First-principles data

* monoclinic Rb2SrThO4 (P2/m): DFT (r2SCAN) closest Th–O contact distance 2.28 Å, closest Sr–O contact distance 2.54 Å, closest Rb–O contact distance 2.89 Å
* trigonal Ta4W5 (P-3m1): DFT (r2SCAN) W–W nearest-neighbor distance 2.70 Å, closest Ta–W contact distance 2.75 Å